crystal	space group	case	method	remark	result
hexagonal Ba₂Ni₃Ir₅ intermetallic	P6/mmm	-	DFT (r2SCAN)	the magnetic order is undecided	total magnetic moment per atom 0.1 μB per atom
triclinic MoS₄ (molybdenum tetrasulfide)	P1	-	r2SCAN+rVV10	-	compression modulus 25 GPa
triclinic indium titanium iridium oxide InTiIrO₅	P1̄	-	r2SCAN+U	-	atomic volume 12 A^3/atom
orthorhombic SrBr₂Cl₄	Cmce	-	r2SCAN+rVV10	-	volumetric mass density 3.30 g/cm3; formation energy ΔE_cp relative to the most competing phases 49 meV per atom; cohesive energy per atom 2.73 eV/atom
orthorhombic Hf₂Si₃Bi₂	Pmmn	-	r2SCAN+rVV10	-	volumetric mass density 9.35 g/cm3; formation energy ΔE_cp relative to the most competing phases 191 meV per atom; cohesive energy per atom 5.02 eV/atom; density of states at the Fermi energy 0.48 per eV per atom
orthorhombic silver chromium vanadium oxide AgCrVO₄	Pnma	-	r2SCAN+U	-	formation energy -1.9 eV/atom
orthorhombic CuGeNbO₅	Pca2₁	non-spin-polarized	DFT (r2SCAN)	-	volumetric mass density 5.94 g/cm3; cohesive energy per atom 5.54 eV/atom
Co10Ni2Pd4N3	I4/mmm	-	DFT (r2SCAN)	-	compression modulus 212 GPa